First-principles data

formula	functional	valence offset (film less substrate) [eV]	conduction offset (film less substrate) [eV]
P4/nmm LaCuOS(001) on Pmc21 AlInN2(100) [wurtzite (11-20)]	r2SCAN+rVV10 with HSE06 band edges	0.56	0.90
P4/nmm BaHBr(001) on P63mc GaN(10-10)	r2SCAN+rVV10 with HSE06 band edges	-0.14	0.74